| formula | symmetry | method | result |
|---|---|---|---|
| C₁₂H₈FeMoN₂O₄ | P2₁/m, no. 11 | r²SCAN+rVV10 | average volume of nitrogen atoms by Bader partitioning 12.6 Å^3; average volume of hydrogen atoms by Bader partitioning 6.2 Å^3; average volume of iron atoms by Bader partitioning 10.2 Å^3; average volume of molybdenum atoms by Bader partitioning 11.2 Å^3; average volume of carbon atoms by Bader partitioning 9.7 Å^3; average volume of oxygen atoms by Bader partitioning 17.4 Å^3 |
| Cs₃TlF₆ | I4/mmm, no. 139 | DFT (r2SCAN) | crystallographic density D_x 4.87 g/cm^3 |